First-principles data

* a-SnO2–Ga2O3–ZnO (48.8 mol% SnO2, 22 mol% Ga2O3, 29.3 mol% ZnO): r2SCAN+rVV10 (remark: a learned potential made the glass) density 5.979 g/cm³, Young's modulus 121.884 GPa, mean coordination of the cations 5.185, mean bond length 1.999 Å, formation energy -1.803 eV/atom
* a-O55.56Na22.22Si22.22, substitutional titanium on the silicon site, averaged over sites: hybrid DFT (HSE06) (remark: this method missed its lab check; a learned potential made the glass; HSE06 spreads holes too much in silica) vertical level above valence band (charge -1 to 0) 2.94 eV, vertical level below conduction band (charge -1 to 0) 2.28 eV, vertical level above valence band (charge -2 to -1) 1.74 eV, vertical level below conduction band (charge -2 to -1) 3.48 eV